compound	space group	method	computed energy gap [eV]
Cd3Hg2Se5 (cadmium mercury selenide)	R3m, no. 160	HSE06	0.63